Simulation summary

Within PBE+U, Cs₄V₂O₅ in C2/c is found to have a cell volume per atom of 24 Å^3/atom.
SrAl₂ZrO₆ in P4/mmm was studied in DFT-PBE, where its hole eff. mass (directional harmonic avg.) equals 0.800 mₑ.
NaFeSn₂O₆ in C2/c (+1.6% isotropic strain within the (001) plane) was studied in DFT-PBEsol (remark: not the ground state), where its cell volume per atom equals 14 Å^3/atom.
Within MACE-MPA-0 (machine-learned potential), TaTi₃Si₂Ge₂ in Pmmm (+4.5% uniaxial strain parallel to [010]) is found to have a cell volume per atom of 16 Å^3/atom.